Calculated properties

solid In2(C10H22N2O2)(Me)4 (C10H22N2O2 has SMILES CC(C)(C)N([O-])CCN([O-])C(C)(C)C) (C2/c molecular solid, 2 f.u. in each primitive cell, hypothetical packing borrowed from the analogous gallium compound) was studied in PBE0-D4//rev-vdW-DF2 (remark: the same calculation in rev-vdW-DF2 missed its lab check on differences between like compounds; the real compound may be bridged, and far less volatile), where its magnitude of the static lattice energy (vibrations neglected) equals 104.6 kJ/mol, its sublimation enthalpy at 298 K, estimated as the static lattice energy magnitude minus 2RT equals 99.7 kJ/mol and its ΔE_disp (D4 part of the static sublimation energy) equals 114.4 kJ/mol.
solid Co(C6H12N3S2)3 (C6H12N3S2 has SMILES CN(C)C(=S)N=C([S-])N(C)C) (molecular crystal, space group Pca21, 4 formula units per primitive cell) was studied in r2SCAN+rVV10//rev-vdW-DF2 (remark: the same calculation in rev-vdW-DF2 missed its lab check on differences between like compounds), where its magnitude of the static lattice energy (vibrations neglected) equals 247.5 kJ/mol and its ΔH_sub(298 K) equals 240.4 kJ/mol.
Within rev-vdW-DF2, solid C4H14N2Si2 (SMILES CN(C)N1[SiH2]CC[SiH2]1) (molecular crystal, space group P21/c, 4 formula units per primitive cell) (remark: this method missed its lab check on differences between like compounds; this functional's sublimation energies depend on the pseudopotentials) is found to have a magnitude of the static lattice energy (vibrations neglected) of 76.6 kJ/mol, a ΔH_sub(298 K) of 71.9 kJ/mol, a cohesive energy of the crystal relative to unrelaxed molecules of 77.5 kJ/mol and an energy change on relaxing an isolated molecule from its crystal geometry of -0.9 kJ/mol.
the solid-to-gas transition of Ga2(NiPr2)2H4 (C2/c molecular solid, 2 f.u. in each primitive cell, hypothetical packing borrowed from the analogous aluminum compound) was studied in rev-vdW-DF2 (remark: this method missed its lab check on differences between like compounds; this functional's sublimation energies depend on the pseudopotentials), where its magnitude of the static lattice energy (vibrations neglected) equals 117.7 kJ/mol, its ΔH_sub(298 K) equals 114.5 kJ/mol, its cohesive energy of the crystal relative to unrelaxed molecules equals 118.8 kJ/mol and its energy change on relaxing an isolated molecule from its crystal geometry equals -1.1 kJ/mol.
Ga(C5H11N)Cl3(s) (C5H11N = C1CCNCC1 in SMILES notation) (molecular solid, P-1, 2 f.u. per primitive cell) was studied in r2SCAN-D4//rev-vdW-DF2 (remark: the same calculation in rev-vdW-DF2 missed its lab check on differences between like compounds), where its magnitude of the static lattice energy (vibrations neglected) equals 107.9 kJ/mol, its ΔH_sub(298 K) equals 103.6 kJ/mol and its ΔE_disp (D4 part of the static sublimation energy) equals 47.4 kJ/mol.
Within r2SCAN+rVV10//rev-vdW-DF2, solid Zn(C8H11N2)(tBu) (C8H11N2 has SMILES CC(C)N=Cc1ccc[n-]1) (molecular solid, P21/c, 4 f.u. per primitive cell) (remark: the same calculation in rev-vdW-DF2 missed its lab check on differences between like compounds) is found to have a magnitude of the static lattice energy (vibrations neglected) of 121.1 kJ/mol and a sublimation enthalpy at 298 K, estimated as the static lattice energy magnitude minus 2RT of 116.1 kJ/mol.
Gd(C5H5)3(cr) (molecules joined by long bonds, space group P21/c, 8 formula units per primitive cell, hypothetical packing copied from the Ho analogue) was studied in r2SCAN+rVV10//rev-vdW-DF2 (remark: the same calculation in rev-vdW-DF2 missed its lab check on differences between like compounds), where its magnitude of the static lattice energy (vibrations neglected) equals 145.1 kJ/mol and its sublimation enthalpy at 298 K, estimated as the static lattice energy magnitude minus 2RT equals 140.2 kJ/mol.
the sublimation Ga2(NMe2)4(Me)2(s) → Ga2(NMe2)4(Me)2(g) (P21/c molecular crystal, primitive cell of 4 formula units, disorder represented by an ordered model) was studied in rev-vdW-DF2 (remark: this method missed its lab check on differences between like compounds; this functional's sublimation energies depend on the pseudopotentials), where its magnitude of the static lattice energy (vibrations neglected) equals 106.7 kJ/mol, its ΔH_sub(298 K) equals 103.2 kJ/mol, its cohesive energy of the crystal relative to unrelaxed molecules equals 108.8 kJ/mol and its energy change on relaxing an isolated molecule from its crystal geometry equals -2.1 kJ/mol.
solid Rh(C5H6ClO2)3 (C5H6ClO2 has SMILES CC(=O)C(Cl)=C(C)[O-]) (molecular crystal, space group C2/c, 2 formula units per primitive cell, hypothetical packing copied from the Fe analogue) was studied in rev-vdW-DF2 (remark: this method missed its lab check on differences between like compounds; this functional's sublimation energies depend on the pseudopotentials), where its magnitude of the static lattice energy (vibrations neglected) equals 146.6 kJ/mol, its sublimation enthalpy at 298 K, estimated as the static lattice energy magnitude minus 2RT equals 141.6 kJ/mol, its cohesive energy of the crystal relative to unrelaxed molecules equals 157.3 kJ/mol and its energy change on relaxing an isolated molecule from its crystal geometry equals -10.7 kJ/mol.
solid C9H27ClSi4 (SMILES C[Si](C)(C)[Si](Cl)([Si](C)(C)C)[Si](C)(C)C) (molecular crystal, space group Pa-3, 8 formula units per primitive cell) was studied in PBE0-D4//rev-vdW-DF2 (remark: the same calculation in rev-vdW-DF2 missed its lab check on differences between like compounds), where its magnitude of the static lattice energy (vibrations neglected) equals 86.1 kJ/mol, its sublimation enthalpy at 298 K, estimated as the static lattice energy magnitude minus 2RT equals 81.2 kJ/mol and its ΔE_disp (D4 part of the static sublimation energy) equals 98.2 kJ/mol.
solid Ti(C11H23N2)2Cl2 (C11H23N2 has SMILES CCCCC(=NC(C)C)[N-]C(C)C) (molecular crystal, space group Pccn, 4 formula units per primitive cell) was studied in PBE0-D4//rev-vdW-DF2 (remark: the same calculation in rev-vdW-DF2 missed its lab check on differences between like compounds), where its magnitude of the static lattice energy (vibrations neglected) equals 137.3 kJ/mol, its sublimation enthalpy at 298 K, estimated as the static lattice energy magnitude minus 2RT equals 132.4 kJ/mol and its ΔE_disp (D4 part of the static sublimation energy) equals 143.2 kJ/mol.
Within r2SCAN+rVV10//rev-vdW-DF2, solid Ga(iPr-amd)2Cl (molecular solid, C2/c, 2 f.u. per primitive cell) (remark: the same calculation in rev-vdW-DF2 missed its lab check on differences between like compounds) is found to have a magnitude of the static lattice energy (vibrations neglected) of 151.0 kJ/mol and a sublimation enthalpy at 298 K, estimated as the static lattice energy magnitude minus 2RT of 146.0 kJ/mol.
Within r2SCAN+rVV10//rev-vdW-DF2, the sublimation 1/4 Cu4(hmds)4(s) → CuC6H18NSi2(g) (molecular solid, P2/c, 2 f.u. per primitive cell) (remark: the same calculation in rev-vdW-DF2 missed its lab check on differences between like compounds) is found to have a magnitude of the static lattice energy (vibrations neglected) of 302.9 kJ/mol and a sublimation enthalpy at 298 K, estimated as the static lattice energy magnitude minus 2RT of 297.9 kJ/mol.
Within rev-vdW-DF2, solid Zr(C9H16NO2)2(NEt2)2 (C9H16NO2 has SMILES COCCCN=C(C)C=C(C)[O-]) (molecular solid, C2/c, 2 f.u. per primitive cell) (remark: this method missed its lab check on differences between like compounds; this functional's sublimation energies depend on the pseudopotentials) is found to have a magnitude of the static lattice energy (vibrations neglected) of 160.4 kJ/mol, a sublimation enthalpy at 298 K, estimated as the static lattice energy magnitude minus 2RT of 155.4 kJ/mol, a cohesive energy of the crystal relative to unrelaxed molecules of 169.9 kJ/mol and an energy change on relaxing an isolated molecule from its crystal geometry of -9.5 kJ/mol.
solid Ti(mmp)2(OtBu)2 (molecular crystal, space group P212121, 4 formula units per primitive cell, hypothetical packing copied from the Hf analogue, an ordered model of a disordered crystal) was studied in PBE0-D4//rev-vdW-DF2 (remark: the same calculation in rev-vdW-DF2 missed its lab check on differences between like compounds), where its magnitude of the static lattice energy (vibrations neglected) equals 103.5 kJ/mol, its sublimation enthalpy at 298 K, estimated as the static lattice energy magnitude minus 2RT equals 98.5 kJ/mol and its ΔE_disp (D4 part of the static sublimation energy) equals 126.4 kJ/mol.
solid Mo(C11H19N2)3(NMe2) (C11H19N2 has SMILES CC(C)(C)c1cc(C(C)(C)C)[n-]n1) (P-1 molecular crystal, primitive cell of 2 formula units, disorder represented by an ordered model) was studied in r2SCAN-D4//rev-vdW-DF2 (remark: the same calculation in rev-vdW-DF2 missed its lab check on differences between like compounds), where its magnitude of the static lattice energy (vibrations neglected) equals 143.1 kJ/mol, its sublimation enthalpy at 298 K, estimated as the static lattice energy magnitude minus 2RT equals 138.2 kJ/mol and its ΔE_disp (D4 part of the static sublimation energy) equals 115.7 kJ/mol.
Within r2SCAN+rVV10//rev-vdW-DF2, solid Co(C8H8)(C5H5) (C8H8 has SMILES C1=CC=CC=CC=C1) (molecular crystal, space group P21/c, 4 formula units per primitive cell) (remark: the same calculation in rev-vdW-DF2 missed its lab check on differences between like compounds) is found to have a magnitude of the static lattice energy (vibrations neglected) of 102.6 kJ/mol and a sublimation enthalpy at 298 K, estimated as the static lattice energy magnitude minus 2RT of 97.6 kJ/mol.
Ru(C11H16N)2(cr) (molecular crystal, space group P21212, 2 formula units per primitive cell, hypothetical packing copied from the Fe analogue) was studied in PBE0-D4//rev-vdW-DF2 (remark: the same calculation in rev-vdW-DF2 missed its lab check on differences between like compounds), where its magnitude of the static lattice energy (vibrations neglected) equals 110.3 kJ/mol, its sublimation enthalpy at 298 K, estimated as the static lattice energy magnitude minus 2RT equals 105.4 kJ/mol and its ΔE_disp (D4 part of the static sublimation energy) equals 129.4 kJ/mol.
Within PBE0-D4//rev-vdW-DF2, solid Pb(Me)4 (molecular crystal, space group Pa-3, 8 formula units per primitive cell) (remark: the same calculation in rev-vdW-DF2 missed its lab check on differences between like compounds; the crystal has an imaginary mode) is found to have a magnitude of the static lattice energy (vibrations neglected) of 56.0 kJ/mol, a ΔH_sub(298 K) of 48.5 kJ/mol and a ΔE_disp (D4 part of the static sublimation energy) of 61.7 kJ/mol.
solid Ti(C15H27NSi)(C4H6) (C15H27NSi has SMILES Cc1c(C)c(C)[c-]([Si](C)(C)[N-]C(C)(C)C)c1C, C4H6 has SMILES C=CC=C) (molecular crystal, space group P212121, 4 formula units per primitive cell, an ordered model of a disordered crystal) was studied in r2SCAN+rVV10//rev-vdW-DF2 (remark: the same calculation in rev-vdW-DF2 missed its lab check on differences between like compounds), where its magnitude of the static lattice energy (vibrations neglected) equals 129.7 kJ/mol and its sublimation enthalpy at 298 K, estimated as the static lattice energy magnitude minus 2RT equals 124.7 kJ/mol.
solid Ga(iPr-guan)(NMe2)2 (molecular solid, P21/c, 4 f.u. per primitive cell) was studied in rev-vdW-DF2 (remark: this method missed its lab check on differences between like compounds; this functional's sublimation energies depend on the pseudopotentials), where its magnitude of the static lattice energy (vibrations neglected) equals 116.2 kJ/mol, its sublimation enthalpy at 298 K, estimated as the static lattice energy magnitude minus 2RT equals 111.2 kJ/mol, its cohesive energy of the crystal relative to unrelaxed molecules equals 122.8 kJ/mol and its energy change on relaxing an isolated molecule from its crystal geometry equals -6.6 kJ/mol.
the sublimation Ga2(tBu)2(NEtMe)2Cl2(s) → Ga2(tBu)2(NEtMe)2Cl2(g) (P-421c molecular solid, 4 f.u. in each primitive cell, hypothetical packing borrowed from the analogous aluminum compound) was studied in rev-vdW-DF2 (remark: this method missed its lab check on differences between like compounds; this functional's sublimation energies depend on the pseudopotentials), where its magnitude of the static lattice energy (vibrations neglected) equals 126.3 kJ/mol, its sublimation enthalpy at 298 K, estimated as the static lattice energy magnitude minus 2RT equals 121.4 kJ/mol, its cohesive energy of the crystal relative to unrelaxed molecules equals 129.1 kJ/mol and its energy change on relaxing an isolated molecule from its crystal geometry equals -2.8 kJ/mol.
solid Zr(C17H29)(C7H7) (C17H29 has SMILES CC(C)c1c[c-](C(C)C)c(C(C)C)c1C(C)C, C7H7 has SMILES C1=CC=C[CH-]C=C1) (molecular crystal, space group P21/c, 4 formula units per primitive cell) was studied in PBE0-D4//rev-vdW-DF2 (remark: the same calculation in rev-vdW-DF2 missed its lab check on differences between like compounds), where its magnitude of the static lattice energy (vibrations neglected) equals 110.1 kJ/mol, its sublimation enthalpy at 298 K, estimated as the static lattice energy magnitude minus 2RT equals 105.1 kJ/mol and its ΔE_disp (D4 part of the static sublimation energy) equals 125.9 kJ/mol.
the sublimation In2(C2H7N2)2(Me)4(s) → In2(C2H7N2)2(Me)4(g) (C2H7N2 has SMILES CN(C)[NH-]) (molecular solid of P-1 symmetry, primitive cell containing 1 formula unit, packing assumed from the corresponding gallium compound) was studied in PBE0-D4//rev-vdW-DF2 (remark: the same calculation in rev-vdW-DF2 missed its lab check on differences between like compounds; the real compound may be bridged, and far less volatile), where its magnitude of the static lattice energy (vibrations neglected) equals 93.8 kJ/mol, its ΔH_sub(298 K) equals 87.9 kJ/mol and its ΔE_disp (D4 part of the static sublimation energy) equals 99.9 kJ/mol.
Within rev-vdW-DF2, the sublimation In2(C6H12NO)2(Me)4(s) → In2(C6H12NO)2(Me)4(g) (C6H12NO has SMILES CC([O-])=NC(C)(C)C) (molecular crystal, space group P-1, hypothetical packing copied from the Al analogue) (remark: this method missed its lab check on differences between like compounds; this functional's sublimation energies depend on the pseudopotentials) is found to have a magnitude of the static lattice energy (vibrations neglected) of 123.8 kJ/mol, a ΔH_sub(298 K) of 116.8 kJ/mol, a cohesive energy of the crystal relative to unrelaxed molecules of 133.3 kJ/mol and an energy change on relaxing an isolated molecule from its crystal geometry of -9.5 kJ/mol.
solid Zr(C4H9Se)2(C5H5)2 (C4H9Se has SMILES CC(C)(C)[Se-]) (molecular crystal structure, sp. gr. P41212, primitive cell containing 4 f.u.) was studied in rev-vdW-DF2 (remark: this method missed its lab check on differences between like compounds; this functional's sublimation energies depend on the pseudopotentials), where its magnitude of the static lattice energy (vibrations neglected) equals 141.9 kJ/mol, its ΔH_sub(298 K) equals 136.4 kJ/mol, its cohesive energy of the crystal relative to unrelaxed molecules equals 152.3 kJ/mol and its energy change on relaxing an isolated molecule from its crystal geometry equals -10.4 kJ/mol.
Within r2SCAN-D4//rev-vdW-DF2, solid Nb(C2H6Se)Cl5 (C2H6Se has SMILES C[Se]C) (molecular crystal, space group Cmc21, 2 formula units per primitive cell) (remark: the same calculation in rev-vdW-DF2 missed its lab check on differences between like compounds) is found to have a magnitude of the static lattice energy (vibrations neglected) of 85.9 kJ/mol, a ΔH_sub(298 K) of 81.2 kJ/mol and a ΔE_disp (D4 part of the static sublimation energy) of 48.7 kJ/mol.
Within r2SCAN+rVV10//rev-vdW-DF2, the sublimation 1/2 Al2(C2H6NO)2(Et)4(s) → AlC6H16NO(g) (C2H6NO has SMILES NCC[O-]) (molecular crystal, space group P21/c, 2 formula units per primitive cell) (remark: the same calculation in rev-vdW-DF2 missed its lab check on differences between like compounds) is found to have a magnitude of the static lattice energy (vibrations neglected) of 164.3 kJ/mol and a ΔH_sub(298 K) of 159.0 kJ/mol.
solid Zn(ptac)2(CH4O)2 (CH4O has SMILES CO) (molecular solid, space group: P-1, formula units per primitive cell: 1) was studied in rev-vdW-DF2 (remark: this method missed its lab check on differences between like compounds; this functional's sublimation energies depend on the pseudopotentials), where its magnitude of the static lattice energy (vibrations neglected) equals 190.9 kJ/mol, its sublimation enthalpy at 298 K, estimated as the static lattice energy magnitude minus 2RT equals 185.9 kJ/mol, its cohesive energy of the crystal relative to unrelaxed molecules equals 218.0 kJ/mol and its energy change on relaxing an isolated molecule from its crystal geometry equals -27.2 kJ/mol.
the sublimation 1/2 Cu2(C11H23N2O)2(s) → CuC11H23N2O(g) (C11H23N2O has SMILES CC(C)N=C([N-]C(C)C)OC(C)(C)C) (4-formula-unit primitive cell of the Pbca molecular solid) was studied in PBE0-D4//rev-vdW-DF2 (remark: the same calculation in rev-vdW-DF2 missed its lab check on differences between like compounds), where its magnitude of the static lattice energy (vibrations neglected) equals 290.2 kJ/mol and its ΔH_sub(298 K) equals 283.1 kJ/mol.
Within rev-vdW-DF2, the Al(acac)3 crystal (molecular solid, P21/c, 4 f.u. per primitive cell) (remark: this method missed its lab check on differences between like compounds; this functional's sublimation energies depend on the pseudopotentials) is found to have a magnitude of the static lattice energy (vibrations neglected) of 140.7 kJ/mol, a ΔH_sub(298 K) of 135.7 kJ/mol, a cohesive energy of the crystal relative to unrelaxed molecules of 149.4 kJ/mol and an energy change on relaxing an isolated molecule from its crystal geometry of -8.6 kJ/mol.
the sublimation 1/2 Zn2(C5H11N2)4(s) → ZnC10H22N4(g) (C5H11N2 has SMILES C=C(C)[N-]N(C)C) (molecular crystal structure, sp. gr. P21, primitive cell containing 2 f.u.) was studied in PBE0-D4//rev-vdW-DF2 (remark: the same calculation in rev-vdW-DF2 missed its lab check on differences between like compounds), where its magnitude of the static lattice energy (vibrations neglected) equals 141.3 kJ/mol and its sublimation enthalpy at 298 K, estimated as the static lattice energy magnitude minus 2RT equals 136.3 kJ/mol.